Calculated properties

Within r²SCAN+U, a neutral Sr-site vacancy (V_Sr) in Sr6YFe(BO3)6 (R-3, No. 148) (Sr-rich) is found to have an energy of formation of 10.11 eV.
The (001) surface of EuSn (Cmcm) (ending in EuSn over EuSn) was studied in r2SCAN, where its surface energy equals 0.73 J m⁻².
Within r2SCAN, the (01-114) surface plane of Zn2In2O5 (R3m, No. 160) (top layer O, then In, O and ZnO and, on the other side, top layer ZnO, then InO, ZnO and O) is found to have an averaged surface energy E_surf of 0.98 J m⁻² and a mean surface stress (fxx + fyy)/2 (tension positive) of 1.9 N/m.
Within r²SCAN with HSE06 band edges, Al on Ge's site in BeGeAs2 (I-42d) (in the growth that favours it most) is found to have a charge-state 0 formation energy (EF at the VB maximum) of 0.50 eV and a charge-state -1 formation energy (EF at the VB maximum) of 0.53 eV.